DFT results

Crystal & System & Functional & Remark & Result \\
\hline
AlH(N(CH3)2) adsorbed on Al/Ru-terminated RuAl(110) & - & optB88-vdW//rev-vdW-DF2 & the same calculation in rev-vdW-DF2 missed its lab check & formation energy (against Al(s), CH4(g), NH3(g) and H2(g)) -0.85 eV \\
interstitial hydrogen close to the interface of o-HfO$_2$(100) with amorphous Al$_2$O$_3$ & 6.3 Å into the orthorhombic HfO2 from interface 2, bonded to 1 O at charge +1, bonded to 2 Hf at charge -1, Fermi level at the VBM of orthorhombic HfO2, against H2 molecules & HSE06 & one site in one model; the H stays a proton, with its electrons on the stack's own atoms; not checked against measurements & formation energy (charge 0) 2.87 eV \\